Compound; Symmetry; System; Functional; Remark; Result
O at the Σ7 (111) twist grain boundary in fcc Cu; -; interstitial occupancy, solute areal density of 2.58×10¹⁴ cm⁻²; LAK + Landauer transport; "the same calculation in r2SCAN missed its lab check on pure metals' clean boundaries; the solute changed the boundary's structure; may not be converged"; "specific resistance added to the clean boundary's 0.32 fΩ m²; specific resistance 0.425 fΩ m²; mean electron reflection probability 32.1 %; Landauer conductance per area 0.7566 ×10¹⁵ S/m²"
PtSi; #62; unsupported nanowire of diameter 0.44 nm with its axis along [001], made, 6 atoms per unit cell, composition Pt3Si3; r2SCAN; partly reconstructed from the ideal cut; density of states at the Fermi level (broadened, with the Fermi level inside its gap) 0.0002 states/(eV atom)
clean W(110) surface; -; "surface W atom (bonded to 10 W, and to Al of the adsorbate; level with the adsorbate-free surface's top heavy atom; one of 2 alike) beside reacted AlCl3 (split into AlCl (on W) and 2 × Cl (on W)), surface coverage 0.88 nm⁻²"; r²SCAN ΔSCF on r²SCAN+rVV10 geometries; "its lab check passed, but had no case like this; other products may be lower"; "core-level W 4f7/2 binding energy (from the Fermi level, calibrated to one measured line) 30.93 eV; core-level W 4f7/2 binding-energy shift (relative to the substrate's own line) -0.46 eV; initial-state part of the W 4f7/2 shift (relative to the substrate's own line) -0.37 eV; final-state (screening) part of the W 4f7/2 shift (relative to the substrate's own line) -0.09 eV"
HfZrO4; Pc; Fe on Hf's site, polar orthorhombic phase, Hf and Zr in alternate (001) planes, charge -1, spin 5/2, about C1 symmetry, nucleus: O with 1 Fe at 1.97 Å, 1 Hf at 2.14 Å and 1 Zr at 2.14 Å, 1.97 Å from the atom with the most spin; HSE06; -; "principal ¹⁷O hyperfine value (smallest in size) -8.85 MHz; principal ¹⁷O hyperfine value (middle in size) -10.8 MHz; principal ¹⁷O hyperfine value (largest in size) -16.4 MHz; core-polarization part of the isotropic ¹⁷O hyperfine coupling 3.73 MHz"
amorphous InGaZnO4 (a-InGaZnO4); -; "O atom (bonded to 1 In and 2 Ga; 2.73 Å from the defect) at interstitial H (charge -1; as H on metal; nearest metals Ga at 1.6 Å, Zn at 1.8 Å, Zn at 2.9 Å, Zn at 3.2 Å and Zn at 3.3 Å)"; r2SCAN; "such values missed their lab check; a learned potential made the glass; the structure isn't a minimum in HSE06; usually not the lowest form at this charge"; "quadrupole coupling C_Q of ¹⁷O 5.07 MHz; field-gradient asymmetry η 0.25"
Bi-doped 4H-SiC (P6₃mc, 1.56% of Si sites substituted, 7.6×10²⁰ cm⁻³); -; uncharged dopants in a regular array, each on a quasi-cubic site next to 4 carbon atoms, r2SCAN lattice as before doping, 3m symmetry at the dopant, SOC ignored; LAK on r²SCAN geometries; "not checked against measurements; another form is close in energy, and other methods may prefer it"; "shift of the valence band edge on doping (aligned at the host's cores) -0.006 eV; spectral weight kept by the valence band edge 96 %; share of the valence band edge on Bi 1.1 %; spin splitting of the valence band edge (minority minus majority) 0.010 eV; shift of the conduction band edge on doping (aligned at the host's cores) -0.025 eV; spectral weight kept by the conduction band edge 84 %"
a-HfO2/a-SiO2 stack; -; "O atom (bonded to 3 Hf at 2.00 to 2.08 Å; 2.4 Å from the defect's centre; 5.1 Å into the amorphous HfO2 from the interface) at an O vacancy (charge 0; 5.5 Å into the amorphous HfO2 from the interface) in a stack"; HSE06 ΔSCF; "atoms' shifts narrowly missed their lab check; one small model of the interface"; core-level O 1s binding-energy shift (relative to the mean line inside the amorphous HfO2 without the defect) -0.04 eV
gas-phase dissociative ionization e⁻ + MoCl4(NMe2) → MoCl3(NMe2) + Cl⁺ + 2 e⁻; -; -; B2GP-PLYP-D3(BJ)//ωB97X-D3(BJ); "not checked against measurements; spin-contaminated"; thermochemical threshold energy at 0 K 15.17 eV